Relaxed structures from a DFT study of the reaction Y-O-H* + AlMe3 → Y-O-AlMe2* + CH4 (next cycle's ligand exchange; following O-H* + YCp3 → O-Y(C5H5)2* + CpH and then O-Y(C5H5)2* + H2O → O-Y(C5H5)(OH)* + CpH and then O-Y(C5H5)(OH)* + H2O → O-Y(OH)2* + CpH; the grafted Y is bonded to three O and one OH of the surface) on α-cristobalite SiO2(101) with 4.9 single silanols per nm²

They can include metastable forms, forms that only their symmetry keeps from distorting, and reference structures, such as a clean host or a free molecule. Many lattices were held, and may come from another functional. Learned potentials proposed many of the starting structures, and made any amorphous part.

A slab (5 C, 21 H, 65 O, 32 Si and 1 Y atoms), relaxed in r2SCAN+rVV10 with the first 40 atoms held:
124
Lattice="12.8567 0 0 -2.0524 12.6918 0 0 0 25" pbc="T T F"
H 7.08 2.814 6
H 3.353 5.987 6
H -0.375 9.16 6
H 8.755 12.333 6
H 1.73 0.184 6.474
H 10.859 3.357 6.474
H 7.132 6.53 6.474
H 3.405 9.703 6.474
O 5.86 1.102 7.332
O 2.133 4.275 7.332
O 11.262 7.448 7.332
O 7.535 10.621 7.332
Si 6.589 2.542 7.355
Si 2.862 5.715 7.355
Si -0.866 8.888 7.355
Si 8.264 12.061 7.355
Si 2.254 0.295 7.843
O 9.267 0.518 7.774
Si 11.383 3.467 7.843
O 5.539 3.691 7.774
Si 7.656 6.64 7.843
O 1.812 6.864 7.774
Si 3.929 9.813 7.843
O 10.941 10.037 7.774
O 0 2.816 7.898
O 9.129 5.989 7.898
O 5.402 9.162 7.898
O 1.675 12.335 7.898
Si 5.232 0.017 8.345
O 2.383 1.84 8.29
Si 1.505 3.19 8.345
O 11.512 5.013 8.29
Si 10.634 6.363 8.345
O 7.785 8.186 8.29
Si 6.907 9.536 8.345
O 4.058 11.358 8.29
O 7.806 2.577 8.414
O 4.078 5.75 8.414
O 0.351 8.923 8.414
O 9.481 12.096 8.414
Si 9.11 1.722 8.85
O 10.408 2.679 8.866
Si 5.378 4.893 8.855
O 6.681 5.849 8.865
Si 1.651 8.064 8.854
O 2.955 9.02 8.865
Si 10.777 11.236 8.852
O -0.775 12.19 8.866
O 5.231 0.636 9.846
O 1.515 3.843 9.814
O 10.657 7.011 9.821
O 6.948 10.177 9.822
O 1.468 7.471 10.345
O 10.533 10.653 10.337
O 8.943 1.15 10.356
O 5.193 4.329 10.358
O 0.085 2.164 11.242
O 9.185 5.35 11.22
O 5.443 8.523 11.207
Si 6.255 9.921 11.245
Si 4.529 0.411 11.29
Si 0.85 3.595 11.258
Si 9.974 6.766 11.254
O 1.671 11.706 11.253
O -0.187 4.795 11.583
O 8.947 7.97 11.582
O 5.245 11.145 11.559
O 3.58 1.658 11.659
Si 9.42 1.382 11.888
Si 5.655 4.55 11.896
Si 1.916 7.715 11.884
Si 11.041 10.844 11.864
O -0.364 10.184 12.046
O 10.881 0.777 12.186
O 7.129 3.942 12.154
O 3.391 7.113 12.166
O 2.027 9.279 12.234
O -1.676 12.409 12.236
O 9.505 2.944 12.27
O 5.78 6.122 12.263
O 5.71 0.378 12.429
Si 12.449 1.118 12.39
O 2.014 3.652 12.368
Si 8.675 4.325 12.375
O 11.123 6.782 12.393
Si 4.939 7.494 12.365
O 7.385 9.941 12.403
Si 1.154 10.646 12.396
Si -0.405 5.918 12.733
Si 8.719 9.08 12.741
Si 5.036 12.282 12.676
O 8.338 0.589 12.812
Si 3.322 2.795 12.803
O 0.864 6.916 12.825
O 9.978 10.085 12.832
O 4.608 3.786 12.855
O -0.126 1.782 13.848
O 8.92 5.026 13.829
O 5.209 8.218 13.811
O 1.359 11.278 13.833
H 0.801 1.776 14.144
H 6.118 8.125 14.138
O 4.783 11.501 14.132
O 2.926 2.172 14.227
H 9.834 4.984 14.153
O -0.759 5.197 14.153
O 8.362 8.339 14.151
H 5.198 10.626 14.214
H -0.33 4.355 14.344
H 8.725 7.455 14.288
H 3.603 1.737 14.839
Y 2.747 11.651 15.359
H 3.015 8.38 15.517
O 4.616 1.01 15.793
C 2.968 9.171 16.255
H 4.829 1.636 16.487
H 0.783 9.397 16.616
H 5.121 9.655 16.587
C 1.797 9.707 16.835
C 4.079 9.857 16.805
C 2.183 10.724 17.744
C 3.595 10.813 17.73
H 4.197 11.486 18.327
H 1.515 11.318 18.356

A slab (17 H, 66 O, 32 Si and 1 Y atoms), relaxed in r2SCAN+rVV10 with the first 40 atoms held:
116
Lattice="12.8567 0 0 -2.0524 12.6918 0 0 0 25" pbc="T T F"
H 7.08 2.814 6
H 3.353 5.987 6
H -0.375 9.16 6
H 8.755 12.333 6
H 1.73 0.184 6.474
H 10.859 3.357 6.474
H 7.132 6.53 6.474
H 3.405 9.703 6.474
O 5.86 1.102 7.332
O 2.133 4.275 7.332
O 11.262 7.448 7.332
O 7.535 10.621 7.332
Si 6.589 2.542 7.355
Si 2.862 5.715 7.355
Si -0.866 8.888 7.355
Si 8.264 12.061 7.355
Si 2.254 0.295 7.843
O 9.267 0.518 7.774
Si 11.383 3.467 7.843
O 5.539 3.691 7.774
Si 7.656 6.64 7.843
O 1.812 6.864 7.774
Si 3.929 9.813 7.843
O 10.941 10.037 7.774
O 0 2.816 7.898
O 9.129 5.989 7.898
O 5.402 9.162 7.898
O 1.675 12.335 7.898
Si 5.232 0.017 8.345
O 2.383 1.84 8.29
Si 1.505 3.19 8.345
O 11.512 5.013 8.29
Si 10.634 6.363 8.345
O 7.785 8.186 8.29
Si 6.907 9.536 8.345
O 4.058 11.358 8.29
O 7.806 2.577 8.414
O 4.078 5.75 8.414
O 0.351 8.923 8.414
O 9.481 12.096 8.414
Si 9.11 1.722 8.849
O 10.408 2.679 8.866
Si 5.378 4.894 8.856
O 6.681 5.849 8.865
Si 1.65 8.064 8.853
O 2.954 9.02 8.865
Si 10.777 11.236 8.853
O -0.775 12.19 8.865
O 1.516 3.849 9.811
O 10.657 7.013 9.82
O 6.955 10.177 9.821
O 5.231 0.62 9.856
O 1.459 7.466 10.341
O 10.536 10.655 10.338
O 8.944 1.148 10.353
O 5.193 4.336 10.362
O 0.092 2.16 11.232
O 9.181 5.355 11.22
O 5.443 8.52 11.196
Si 6.258 9.915 11.24
Si 4.531 0.403 11.302
Si 0.848 3.595 11.251
Si 9.974 6.769 11.255
O 1.662 11.704 11.282
O 5.246 11.142 11.547
O -0.195 4.788 11.578
O 8.95 7.975 11.586
O 3.595 1.66 11.67
Si 9.425 1.386 11.883
Si 5.655 4.558 11.901
Si 1.913 7.705 11.879
Si 11.04 10.845 11.868
O 3.392 7.103 12.142
O -0.37 10.177 12.055
O 10.885 0.782 12.182
O 7.128 3.946 12.156
O 2.024 9.269 12.229
O -1.672 12.411 12.237
O 9.506 2.948 12.264
O 5.783 6.129 12.273
Si 12.454 1.121 12.385
O 2.017 3.656 12.357
Si 8.675 4.328 12.374
O 11.124 6.779 12.392
Si 4.933 7.497 12.359
O 7.38 9.939 12.405
Si 1.149 10.63 12.414
O 5.707 0.352 12.454
Si -0.408 5.91 12.731
Si 8.717 9.082 12.747
Si 5.052 12.27 12.67
O 8.341 0.592 12.804
Si 3.322 2.804 12.805
O 0.865 6.902 12.82
O 9.97 10.095 12.834
O 4.607 3.797 12.86
O -0.122 1.797 13.838
O 8.924 5.026 13.828
O 5.183 8.243 13.797
O 1.355 11.233 13.864
H 0.804 1.792 14.137
H 9.838 4.987 14.15
O -0.764 5.183 14.147
O 4.823 11.489 14.13
O 2.915 2.187 14.227
H 6.076 8.13 14.159
O 8.365 8.343 14.156
H 5.205 10.598 14.204
H -0.35 4.329 14.323
H 8.731 7.461 14.297
H 3.594 1.8 14.873
Y 2.789 11.767 15.304
O 4.599 1.104 15.826
H 4.791 1.699 16.552
O 3.154 10.468 16.799
H 3.189 9.749 17.426

A slab (17 H, 66 O, 32 Si and 1 Y atoms), relaxed in r2SCAN+rVV10 with the first 40 atoms held:
116
Lattice="12.8567 0 0 -2.0524 12.6918 0 0 0 25" pbc="T T F"
H 7.08 2.814 6
H 3.353 5.987 6
H -0.375 9.16 6
H 8.755 12.333 6
H 1.73 0.184 6.474
H 10.859 3.357 6.474
H 7.132 6.53 6.474
H 3.405 9.703 6.474
O 5.86 1.102 7.332
O 2.133 4.275 7.332
O 11.262 7.448 7.332
O 7.535 10.621 7.332
Si 6.589 2.542 7.355
Si 2.862 5.715 7.355
Si -0.866 8.888 7.355
Si 8.264 12.061 7.355
Si 2.254 0.294 7.843
O 9.266 0.518 7.774
Si 11.383 3.467 7.843
O 5.539 3.691 7.774
Si 7.656 6.64 7.843
O 1.812 6.864 7.774
Si 3.929 9.813 7.843
O 10.942 10.037 7.774
O 0 2.816 7.898
O 9.129 5.989 7.898
O 5.402 9.162 7.898
O 1.675 12.335 7.898
Si 5.232 0.017 8.345
O 2.383 1.84 8.29
Si 1.505 3.19 8.345
O 11.512 5.013 8.29
Si 10.634 6.363 8.345
O 7.785 8.186 8.29
Si 6.907 9.536 8.345
O 4.058 11.358 8.29
O 7.806 2.577 8.414
O 4.078 5.75 8.414
O 0.351 8.923 8.414
O 9.48 12.096 8.414
Si 9.106 1.721 8.846
Si 5.383 4.896 8.842
O 10.41 2.674 8.868
O 6.68 5.857 8.862
Si 1.651 8.063 8.854
O 2.952 9.022 8.864
Si 10.776 11.236 8.853
O -0.775 12.19 8.867
O 5.283 0.635 9.838
O 10.672 7.021 9.815
O 6.88 10.206 9.824
O 1.527 3.762 9.86
O 8.903 1.146 10.344
O 5.231 4.298 10.326
O 1.471 7.445 10.334
O 10.528 10.657 10.339
Si 4.508 0.442 11.234
O 9.221 5.343 11.203
O 1.654 11.737 11.226
Si 0.89 3.553 11.331
Si 10 6.763 11.251
O 5.414 8.582 11.253
Si 6.24 9.966 11.283
O 0.04 2.17 11.362
O 3.592 1.726 11.533
O -0.099 4.801 11.627
O 8.962 7.954 11.584
O 5.239 11.176 11.712
Si 5.706 4.581 11.846
Si 9.407 1.379 11.863
Si 1.948 7.713 11.863
Si 11.056 10.82 11.863
O -0.341 10.169 12.002
O 10.839 0.693 12.116
O 7.165 3.943 12.14
O 5.848 6.159 12.146
O 3.411 7.082 12.137
O 2.071 9.289 12.146
O 9.557 2.94 12.233
O -1.682 12.38 12.272
Si 12.389 1.058 12.428
Si 8.716 4.316 12.356
O 11.153 6.772 12.384
Si 4.952 7.486 12.365
O 7.424 9.959 12.385
Si 1.179 10.63 12.354
O 5.626 0.426 12.452
O 2.026 3.551 12.486
Si -0.361 5.941 12.747
Si 8.732 9.07 12.736
O 8.292 0.678 12.822
Si 3.431 2.777 12.788
O 4.623 3.878 12.794
O 0.888 6.961 12.834
O 10.012 10.049 12.838
Si 4.987 12.367 12.757
O 8.964 5.003 13.816
O 1.374 11.232 13.802
O 12.577 1.651 13.931
O 5.192 8.091 13.854
H 9.881 4.979 14.13
O 8.362 8.34 14.147
O 3.482 1.99 14.168
O -0.721 5.237 14.177
H 6.112 8.104 14.155
H 8.722 7.456 14.29
O 4.581 11.896 14.288
H -0.25 4.425 14.394
H 0.264 1.131 14.542
H 5.165 11.373 14.843
Y 4.337 0.089 14.866
H 2.278 1.498 15.22
O 1.957 0.668 15.664
H 1.948 0.834 16.613
O 2.776 12.652 16.832
H 2.937 12.427 17.745

A slab (1 Al, 3 C, 26 H, 66 O, 32 Si and 1 Y atoms), relaxed in r2SCAN+rVV10 with the first 40 atoms held:
129
Lattice="12.8567 0 0 -2.0524 12.6918 0 0 0 27.5" pbc="T T F"
H 7.08 2.814 6
H 3.353 5.987 6
H -0.375 9.16 6
H 8.755 12.333 6
H 1.73 0.184 6.474
H 10.859 3.357 6.474
H 7.132 6.53 6.474
H 3.405 9.703 6.474
O 5.86 1.102 7.332
O 2.133 4.275 7.332
O 11.262 7.448 7.332
O 7.535 10.621 7.332
Si 6.589 2.542 7.355
Si 2.862 5.715 7.355
Si -0.866 8.888 7.355
Si 8.264 12.061 7.355
Si 2.254 0.294 7.843
O 9.266 0.518 7.774
Si 11.383 3.467 7.843
O 5.539 3.691 7.774
Si 7.656 6.64 7.843
O 1.812 6.864 7.774
Si 3.929 9.813 7.843
O 10.942 10.037 7.774
O 0 2.816 7.898
O 9.129 5.989 7.898
O 5.402 9.162 7.898
O 1.675 12.335 7.898
Si 5.232 0.017 8.345
O 2.383 1.84 8.29
Si 1.505 3.19 8.345
O 11.512 5.013 8.29
Si 10.634 6.363 8.345
O 7.785 8.186 8.29
Si 6.907 9.536 8.345
O 4.058 11.358 8.29
O 7.806 2.577 8.414
O 4.078 5.75 8.414
O 0.351 8.923 8.414
O 9.48 12.096 8.414
Si 9.105 1.723 8.849
Si 5.375 4.894 8.838
O 10.41 2.675 8.868
O 6.682 5.845 8.866
Si 1.652 8.063 8.852
O 2.953 9.021 8.864
Si 10.778 11.238 8.858
O -0.774 12.191 8.865
O 5.3 0.637 9.835
O 1.534 3.779 9.85
O 10.678 6.972 9.839
O 6.895 10.191 9.829
O 5.14 4.291 10.307
O 1.472 7.458 10.337
O 8.899 1.171 10.355
O 10.556 10.682 10.359
Si 4.525 0.414 11.226
O 1.684 11.701 11.183
O 0.061 2.152 11.32
Si 0.903 3.541 11.315
O 9.237 5.32 11.294
Si 10.039 6.727 11.295
O 5.495 8.51 11.264
Si 6.271 9.923 11.292
O 3.592 1.68 11.535
O -0.102 4.773 11.628
O 9.015 7.935 11.61
O 5.24 11.111 11.705
Si 5.665 4.507 11.815
Si 9.396 1.363 11.881
Si 1.978 7.712 11.858
Si 11.07 10.842 11.891
O 7.123 3.813 11.966
O 10.844 0.701 12.097
O 3.439 7.065 12.098
O -0.32 10.206 12.057
O 5.854 6.072 12.163
O 2.089 9.283 12.174
O 9.509 2.912 12.334
O -1.693 12.395 12.339
O 5.641 0.364 12.448
Si 12.387 1.085 12.423
Si 8.623 4.267 12.351
O 11.194 6.723 12.427
Si 4.987 7.424 12.365
O 7.459 9.935 12.39
Si 1.22 10.642 12.355
O 2.034 3.527 12.465
O 8.305 0.608 12.822
Si 3.408 2.719 12.801
O 4.625 3.801 12.805
Si -0.298 5.906 12.76
O 0.927 6.956 12.833
Si 8.768 9.053 12.756
Si 5.003 12.293 12.766
O 10.038 10.046 12.857
O 8.679 5.018 13.804
O 1.456 11.301 13.779
O -0.258 1.663 13.928
O 5.18 8.009 13.864
H -0.351 2.613 14.076
O 3.414 1.918 14.165
O -0.438 5.09 14.165
H 8.692 7.382 14.229
H 6.087 8.142 14.171
O 8.424 8.308 14.165
O 4.623 11.788 14.281
H 6.458 1.93 14.489
H 8.23 4.569 14.528
Y 4.471 0.191 14.819
H -0.383 5.58 14.988
H 5.294 11.766 14.987
H -0.108 11.943 15.233
H 1.788 0.764 15.398
C 6.433 2.105 15.576
H 7.397 2.611 15.754
H 5.661 2.866 15.751
O 0.189 12.686 15.779
H 6.843 12.55 15.888
H 6.039 11.222 16.751
C 6.235 12.304 16.773
O 3.113 12.454 16.883
Al 6.691 0.773 17.099
H 2.697 12.008 17.623
H 6.923 12.436 17.618
C 6.642 1.669 18.844
H 5.772 2.324 18.967
H 7.531 2.287 19.016
H 6.613 0.947 19.671

A slab (1 Al, 3 C, 26 H, 66 O, 32 Si and 1 Y atoms), relaxed in r2SCAN+rVV10 with the first 40 atoms held:
129
Lattice="12.8567 0 0 -2.0524 12.6918 0 0 0 27.5" pbc="T T F"
H 7.08 2.814 6
H 3.353 5.987 6
H -0.375 9.16 6
H 8.755 12.333 6
H 1.73 0.184 6.474
H 10.859 3.357 6.474
H 7.132 6.53 6.474
H 3.405 9.703 6.474
O 5.86 1.102 7.332
O 2.133 4.275 7.332
O 11.262 7.448 7.332
O 7.535 10.621 7.332
Si 6.589 2.542 7.355
Si 2.862 5.715 7.355
Si -0.866 8.888 7.355
Si 8.264 12.061 7.355
Si 2.254 0.294 7.843
O 9.266 0.518 7.774
Si 11.383 3.467 7.843
O 5.539 3.691 7.774
Si 7.656 6.64 7.843
O 1.812 6.864 7.774
Si 3.929 9.813 7.843
O 10.942 10.037 7.774
O 0 2.816 7.898
O 9.129 5.989 7.898
O 5.402 9.162 7.898
O 1.675 12.335 7.898
Si 5.232 0.017 8.345
O 2.383 1.84 8.29
Si 1.505 3.19 8.345
O 11.512 5.013 8.29
Si 10.634 6.363 8.345
O 7.785 8.186 8.29
Si 6.907 9.536 8.345
O 4.058 11.358 8.29
O 7.806 2.577 8.414
O 4.078 5.75 8.414
O 0.351 8.923 8.414
O 9.48 12.096 8.414
Si 9.105 1.723 8.839
Si 5.375 4.892 8.849
O 10.41 2.676 8.87
O 6.684 5.844 8.866
Si 1.652 8.064 8.858
O 2.956 9.019 8.865
Si 10.777 11.239 8.854
O -0.775 12.192 8.869
O 5.278 0.643 9.83
O 1.552 3.805 9.832
O 10.673 6.963 9.844
O 6.906 10.191 9.827
O 8.903 1.135 10.328
O 5.159 4.314 10.336
O 1.472 7.482 10.354
O 10.537 10.691 10.357
O 5.599 8.427 11.239
O 1.795 11.649 11.242
Si 4.609 0.381 11.276
O 0.162 2.148 11.337
Si 0.961 3.566 11.308
Si 10.065 6.716 11.313
Si 6.313 9.874 11.292
O 9.288 5.301 11.357
O 3.622 1.601 11.626
O -0.076 4.764 11.628
O 9.038 7.914 11.648
O 5.237 11.002 11.747
Si 9.456 1.305 11.833
Si 5.707 4.467 11.851
Si 2.001 7.686 11.877
O -0.283 10.165 11.947
Si -1.746 10.816 11.867
O 10.927 0.664 11.986
O 7.181 3.801 11.957
O 3.478 7.056 12.058
O 9.574 2.85 12.286
O 5.867 6.023 12.269
O 2.104 9.242 12.273
O -1.623 12.368 12.345
O 5.8 0.375 12.394
Si 12.446 1.05 12.368
O 2.122 3.59 12.415
Si 8.685 4.201 12.373
O 11.238 6.742 12.429
Si 5.021 7.398 12.362
O 7.512 9.935 12.375
Si 1.228 10.61 12.376
O 8.437 0.497 12.788
Si 3.427 2.697 12.832
O 4.709 3.7 12.844
Si -0.282 5.886 12.775
Si 8.808 9.057 12.77
Si 5.086 12.252 12.752
O 0.986 6.877 12.85
O 10.095 10.032 12.862
O 5.175 8.087 13.829
O 1.314 11.27 13.812
O 12.569 1.622 13.911
O 8.79 4.836 13.879
H -0.321 2.581 14.039
O 3.221 1.979 14.222
O -0.503 5.107 14.194
H 6.072 8.138 14.188
O 8.443 8.36 14.199
H 8.768 7.464 14.342
O 4.945 11.713 14.323
H 6.845 2.285 14.411
H 4.528 10.847 14.439
H 8.397 4.268 14.56
H 11.5 5.253 14.614
H 8.453 2.008 15.13
Y 3.35 0.141 15.223
H 0.535 0.808 15.176
C 7.373 1.972 15.32
O 1.052 0.308 15.86
Al 6.798 0.189 15.991
H 7.135 2.708 16.101
O 5.101 0.018 16.221
H -1.637 12.459 16.338
H 6.97 11.836 16.787
C 5.956 11.92 17.198
H 5.61 10.901 17.408
H 6.046 12.42 18.169
H 5.564 1.599 18.294
H 7.126 2.315 18.765
C 6.08 2.196 19.047
H 5.611 3.177 19.123
H 6.024 1.69 20.011

A slab (1 Al, 3 C, 26 H, 66 O, 32 Si and 1 Y atoms), relaxed in r2SCAN+rVV10 with the first 40 atoms held:
129
Lattice="12.8567 0 0 -2.0524 12.6918 0 0 0 27.5" pbc="T T F"
H 7.08 2.814 6
H 3.353 5.987 6
H -0.375 9.16 6
H 8.755 12.333 6
H 1.73 0.184 6.474
H 10.859 3.357 6.474
H 7.132 6.53 6.474
H 3.405 9.703 6.474
O 5.86 1.102 7.332
O 2.133 4.275 7.332
O 11.262 7.448 7.332
O 7.535 10.621 7.332
Si 6.589 2.542 7.355
Si 2.862 5.715 7.355
Si -0.866 8.888 7.355
Si 8.264 12.061 7.355
Si 2.254 0.294 7.843
O 9.266 0.518 7.774
Si 11.383 3.467 7.843
O 5.539 3.691 7.774
Si 7.656 6.64 7.843
O 1.812 6.864 7.774
Si 3.929 9.813 7.843
O 10.942 10.037 7.774
O 0 2.816 7.898
O 9.129 5.989 7.898
O 5.402 9.162 7.898
O 1.675 12.335 7.898
Si 5.232 0.017 8.345
O 2.383 1.84 8.29
Si 1.505 3.19 8.345
O 11.512 5.013 8.29
Si 10.634 6.363 8.345
O 7.785 8.186 8.29
Si 6.907 9.536 8.345
O 4.058 11.358 8.29
O 7.806 2.577 8.414
O 4.078 5.75 8.414
O 0.351 8.923 8.414
O 9.48 12.096 8.414
Si 9.103 1.722 8.839
O 10.41 2.671 8.87
Si 5.383 4.896 8.852
O 6.682 5.854 8.863
Si 1.65 8.066 8.855
O 2.955 9.019 8.864
Si 10.78 11.238 8.861
O -0.776 12.196 8.863
O 5.275 0.631 9.834
O 10.646 6.998 9.828
O 6.92 10.199 9.816
O 1.512 3.765 9.859
O 8.855 1.135 10.318
O 1.451 7.488 10.349
O 5.229 4.335 10.357
O 10.589 10.685 10.37
Si 4.489 0.429 11.223
O 5.451 8.514 11.187
Si 6.234 9.927 11.243
O 1.619 11.733 11.221
Si 0.881 3.562 11.334
O 9.198 5.325 11.251
Si 9.977 6.749 11.269
O 0.046 2.171 11.385
O 3.582 1.723 11.503
O -0.11 4.809 11.63
O 8.946 7.948 11.602
O 5.184 11.113 11.592
Si 9.348 1.33 11.839
Si 5.668 4.57 11.898
Si 1.917 7.748 11.882
Si 11.046 10.865 11.92
O 10.793 0.652 12.038
O 3.387 7.121 12.131
O 9.496 2.886 12.241
O 7.132 3.944 12.213
O 2.038 9.315 12.219
O -0.349 10.253 12.183
O 5.784 6.14 12.269
O 5.624 0.375 12.42
Si 12.303 1.09 12.427
Si 8.7 4.285 12.397
O 11.136 6.768 12.396
Si 4.929 7.507 12.356
O 7.386 9.947 12.377
Si 1.199 10.695 12.434
O -1.738 12.423 12.355
O 2.022 3.563 12.479
Si 8.702 9.076 12.742
Si 4.968 12.262 12.698
O 8.266 0.573 12.774
Si 3.385 2.724 12.794
O 4.615 3.798 12.831
Si -0.375 5.942 12.757
O 0.868 6.971 12.844
O 9.974 10.065 12.841
O 5.145 8.257 13.792
O 1.525 11.362 13.837
O 12.357 1.766 13.912
O 8.971 4.932 13.866
O 3.36 1.872 14.13
H 6.046 8.221 14.149
H 6.385 2.538 14.157
H 9.891 4.921 14.173
O -0.727 5.241 14.187
O 8.32 8.368 14.158
H 4.678 10.617 14.208
O 4.646 11.586 14.166
H -0.218 4.46 14.434
H 8.727 7.519 14.366
H 11.703 1.46 14.552
O 6.31 1.777 14.74
Y 4.642 0.287 14.812
H 9.453 1.806 15.317
H 9.14 0.073 15.497
H 2.156 0.878 15.533
H 0.136 12.036 15.57
O 2.541 0.128 16.02
C 9.034 1.044 15.994
Al 7.16 1.599 16.34
H 3.834 11.773 16.725
H 9.656 1.036 16.896
H 7.527 4.059 17.008
C 5.912 0.122 17.095
H 4.893 0.385 17.428
C 6.937 3.228 17.416
H 5.896 3.572 17.452
H 6.44 0.009 18.052
H 7.263 3.101 18.456

A slab (1 Al, 3 C, 26 H, 66 O, 32 Si and 1 Y atoms), relaxed in r2SCAN+rVV10 with the first 40 atoms held:
129
Lattice="12.8567 0 0 -2.0524 12.6918 0 0 0 27.5" pbc="T T F"
H 7.08 2.814 6
H 3.353 5.987 6
H -0.375 9.16 6
H 8.755 12.333 6
H 1.73 0.184 6.474
H 10.859 3.357 6.474
H 7.132 6.53 6.474
H 3.405 9.703 6.474
O 5.86 1.102 7.332
O 2.133 4.275 7.332
O 11.262 7.448 7.332
O 7.535 10.621 7.332
Si 6.589 2.542 7.355
Si 2.862 5.715 7.355
Si -0.866 8.888 7.355
Si 8.264 12.061 7.355
Si 2.254 0.294 7.843
O 9.266 0.518 7.774
Si 11.383 3.467 7.843
O 5.539 3.691 7.774
Si 7.656 6.64 7.843
O 1.812 6.864 7.774
Si 3.929 9.813 7.843
O 10.942 10.037 7.774
O 0 2.816 7.898
O 9.129 5.989 7.898
O 5.402 9.162 7.898
O 1.675 12.335 7.898
Si 5.232 0.017 8.345
O 2.383 1.84 8.29
Si 1.505 3.19 8.345
O 11.512 5.013 8.29
Si 10.634 6.363 8.345
O 7.785 8.186 8.29
Si 6.907 9.536 8.345
O 4.058 11.358 8.29
O 7.806 2.577 8.414
O 4.078 5.75 8.414
O 0.351 8.923 8.414
O 9.48 12.096 8.414
Si 9.106 1.722 8.847
Si 5.377 4.895 8.84
O 10.408 2.676 8.867
O 6.682 5.848 8.864
Si 1.651 8.063 8.855
O 2.953 9.021 8.863
Si 10.778 11.238 8.856
O -0.775 12.193 8.865
O 5.296 0.64 9.834
O 1.534 3.782 9.848
O 10.66 6.981 9.837
O 6.889 10.195 9.826
O 8.908 1.158 10.35
O 5.168 4.29 10.312
O 1.47 7.458 10.338
O 10.558 10.675 10.353
Si 4.516 0.427 11.224
O 1.675 11.714 11.188
O 0.026 2.193 11.325
Si 0.889 3.571 11.311
O 9.213 5.35 11.312
Si 10.014 6.758 11.293
O 5.484 8.53 11.272
Si 6.257 9.944 11.288
O 3.585 1.699 11.523
O -0.091 4.824 11.607
O 8.998 7.971 11.611
O 5.225 11.136 11.69
Si 5.662 4.524 11.829
Si 9.398 1.365 11.876
Si 1.969 7.712 11.863
Si 11.073 10.856 11.881
O 7.12 3.839 12.034
O 10.844 0.705 12.12
O 3.433 7.073 12.102
O -0.323 10.215 12.063
O 5.851 6.092 12.163
O 2.08 9.285 12.169
O 9.518 2.923 12.295
O -1.683 12.417 12.297
O 5.63 0.384 12.447
Si 12.39 1.1 12.419
Si 8.634 4.275 12.366
O 11.171 6.758 12.424
Si 4.978 7.44 12.371
O 7.445 9.976 12.386
Si 1.219 10.647 12.359
O 2.014 3.538 12.467
O 8.297 0.626 12.816
Si 3.393 2.733 12.792
O 4.604 3.823 12.802
Si -0.326 5.933 12.762
O 0.921 6.954 12.84
Si 8.753 9.098 12.752
Si 4.993 12.312 12.76
O 10.03 10.081 12.854
O 8.774 4.978 13.843
O 1.462 11.302 13.782
O -0.224 1.65 13.932
O 5.177 8.02 13.87
H -0.246 2.601 14.089
O 3.403 1.926 14.152
O -0.523 5.163 14.186
H 6.085 8.158 14.172
O 8.39 8.375 14.167
H 8.763 7.499 14.315
O 4.622 11.802 14.275
H 6.452 1.941 14.46
H 8.24 4.577 14.54
H 11.461 5.245 14.582
Y 4.459 0.204 14.818
H 5.295 11.793 14.979
H -0.124 11.931 15.254
H 1.76 0.757 15.368
C 6.434 2.127 15.545
H 7.404 2.624 15.714
H 5.67 2.896 15.715
O 2.225 0.004 15.769
H 6.81 12.505 15.86
H 5.984 11.237 16.791
C 6.214 12.313 16.766
O 3.101 12.497 16.887
Al 6.687 0.808 17.083
H 2.682 12.078 17.64
H 6.926 12.459 17.588
C 6.642 1.735 18.811
H 5.75 2.36 18.933
H 7.508 2.394 18.948
H 6.658 1.037 19.657
